DFT-HSE06 gives the (P_N–Hᵢ) defect complex in α-gallium(III) nitride (charge 0, spin 1/2, about Cs symmetry, nucleus: Ga with 4 N at 1.91 to 1.96 Å, 4.21 Å from the atom with the most spin, mean of 2 alike) (remark: this charge is never the stable one) a CQ(⁶⁹Ga) of 6.46 MHz, an EFG asymmetry (Vxx − Vyy)/Vzz of 0.48, a net unpaired spin inside the atomic Voronoi polyhedron of 0.005 electrons, a spin-up minus spin-down s occupation in the atom's PAW sphere of 0.002 electrons, a Np↑ − Np↓ in the atom's PAW sphere of 0.003 electrons and a d-orbital spin population in the atom's PAW sphere of 0.001 electrons.